First-principles data

crystal & symmetry & system & method & remark & density of states within about 0.4 eV of the Fermi level [states/eV per atom] \\
\hline
TaSiC2 & R3m & neutral vacant Ta site (VTa), calculated in a cell of 28 atoms & r2SCAN & - & 0.235 \\
beta-AlCo & - & - & PBE+rVV10L & doubtful & 0.423 \\
Li9Al4 & C2/m & - & PBE & - & 0.261 \\
(100) PdNiGe2 surface & Pmn2_1 & 5.3 Å slab & r2SCAN & - & 0.466 \\